At the AM05 level, the (110) face of Pt4Au5 in I4/mmm (18.1 Å film) (remark: doubtful: it includes the strain energy of another functional's geometry) shows a surface energy of 2.09 J m⁻².
At the Hartree-Fock level, the Te(Br) defect in NaBrF2 in P63/mmc (1 in 8) shows a largest atomic spin magnetic moment of 0.795 μB.